| Crystal | Symmetry | Case | Theory | Result |
|---|---|---|---|---|
| NiAl3 | Pnma | Si substituting for Ni, 1 in 8 | DFT (r2SCAN) | cell parameter a 6.510 Å; cell parameter along the b axis 7.411 Å; lattice constant c 4.845 Å; average of the 9 shortest interatomic distances from the doping site 2.605 Å; volume change per atom 2.031 % |
| Hg3STe2 | C2 | - | hybrid DFT (HSE06) | cell parameter a 7.830 Å; cell parameter along the b axis 4.838 Å; lattice constant c 10.16 Å; β (conventional cell) 94.09 deg |
| Cd1 Rb1 Se2 Tl1 | C2/m | lead-for-thallium substitution, Pb doping level: 16.7% | DFT (r2SCAN) | cell parameter a 17.65 Å; cell parameter along the b axis 4.416 Å; lattice constant c 9.873 Å; average of the 3 shortest interatomic distances from the doping site 2.911 Å; volume change per atom -2.257 % |
| B1 Co6 Zr2 | Fm3̄m | iron-for-cobalt substitution, substitution level 1/24 | DFT (r2SCAN) | cell parameter a 7.529 Å; average distance from the impurity site to its closest neighbour 1.972 Å; volume change per atom 0.285 % |
| In1 Ta3 | P4/mmm | - | DFT (r2SCAN) | cell parameter a 3.431 Å; lattice constant c 6.354 Å; ρ 14.60 g/cm3; ⟨dNN⟩ 2.869 Å; mean Ta–neighbor distance (8 nearest neighbors) 2.877 Å |
| MoSi2-type Au2Al | I4/mmm | - | DFT (PBEsol) | cell parameter a 3.324 Å; lattice constant c 8.762 Å |
| Cd6 Hg1 Se1 Te6 | R3m | - | DFT (r2SCAN) | cell parameter a 4.599 Å; lattice constant c 78.72 Å |
| Al3 Y4 Zn1 | P4/mmm | - | DFT (r2SCAN) | cell parameter a 3.549 Å; lattice constant c 14.74 Å |